First-principles data

At the r²SCAN+rVV10 level, WTaSe$_2$Te$_2$ (P3m1, No. 156) shows a lattice constant a of 3.491 Å, a lattice constant c of 13.62 Å, a density of 8.985 g/cm³, a mean distance to the nearest neighbour of 2.630 Å, a shortest distance from Se to its first shell of neighbours of 2.563 Å and a longest distance from Se to its first shell of neighbours of 2.577 Å.
According to DFT-PBEsol, scandium rhodium copper boride (Sc$_2$Rh$_4$Cu$_2$B) (I4/mmm, No. 139) has a formation energy of -0.7 eV/atom.
At the DFT-PBEsol level, calcium magnesium thallium chloride (CaMgTl$_2$Cl$_6$) (R$\bar{3}$, No. 148) shows a static dielectric constant of 17.
At the DFT-r2SCAN level, the V-Mo-Al compound V$_4$MoAl (P4/mmm, No. 123) shows a formation energy of -0.1 eV/atom.
At the PET-OMAD-S (machine-learned potential) level, ordered Sc$_{0.75}$Al$_{0.25}$N (Pm$\bar{3}$m, No. 221) (uniaxially strained by -2.25% along [001], zero transverse strain) shows an energy relative to the unstrained cell of 7.646 meV/atom and a uniaxial stress, positive in tension of -10.76 GPa.
At the DFT-PBEsol level, HfPdCuGe2 (I-4m2) shows a density of states within about 0.2 eV of the Fermi level of 0.263 states/eV per atom, a shear modulus (Hill average) of 40.59 GPa, a Young's modulus (Hill average) of 111.9 GPa, an elastic constant C11 of 172.2 GPa, an elastic constant C12 of 145.3 GPa and an elastic constant C13 of 129.3 GPa.
According to DFT-HSE06, sodium vanadium telluride (NaVTe$_3$) (C222$_1$, No. 20) (remark: doubtful: it relaxed to a cell whose proportions differ from the given one's by over 8%) has a formation energy of -0.4 eV/atom.
At the DFT-r2SCAN level, the Au-Zn compound AuZn$_5$ (P$\bar{6}$2m, No. 189) (ε$_{biax}$ = -1.5% in the (0001) plane) shows a lattice constant a of 4.715 Å, a lattice constant c of 4.456 Å, a density of 10.14 g/cm³, a mean distance to the nearest neighbour of 2.704 Å, a shortest distance from Zn to its first shell of neighbours of 2.690 Å and a longest distance from Zn to its first shell of neighbours of 2.788 Å.
According to SevenNet-l3i5 (machine-learned potential), VAu3 (Pm-3m) has a formation energy of 0.1 eV/atom.
According to DFT-HSE06, strontium gold nitride (Sr$_4$Au$_2$N) (I4/mmm, No. 139) (remark: doubtful: it includes the strain energy of another functional's geometry) has a formation energy of -0.6 eV/atom.
At the DFT-r2SCAN level, Mn8CN (Fm-3m) (remark: without LO-TO splitting) shows a highest zone-center phonon frequency of 552 cm-1.
At the DFT-r2SCAN level, LiVS3 (Cm) shows a density of 2.271 g/cm³, a mean distance to the nearest neighbour of 2.180 Å, a lattice constant a of 12.32 Å, a lattice constant b of 3.720 Å, a lattice constant c of 5.483 Å and a β of the conventional cell of 116.3 °.
According to DFT-r2SCAN, NaIrF6 (R-3) (remark: doubtful: two programs disagree under PBEsol) has a lowest optical phonon at the zone centre (negative if imaginary) of -1042 cm⁻¹.
At the DFT-r2SCAN level, the Au-Ag-Sn compound Au$_4$AgSn$_3$ (Pmm2, No. 25) shows a lowest optical phonon at the zone centre (negative if imaginary) of 27.60 cm⁻¹.
According to DFT-r2SCAN, Mn2RhB2 (Cmmm) (+4.5% shear strain between [010] and [001]) has a density of states within about 0.2 eV of the Fermi level of 0.370 states/eV per atom, a spin polarisation near the Fermi level of 23.30 %, a largest spin moment on one atom of 3.082 μB, an energy relative to the unstrained cell of 10.12 meV/atom and a shear stress of 7.185 GPa.
According to HSE06+D3, Br$_2$ICl (C2/m, No. 12) (ε$_{biax}$ = +3% in the (001) plane, all other strains zero) has a lowest optical phonon at the zone centre (negative if imaginary) of -89.17 cm⁻¹.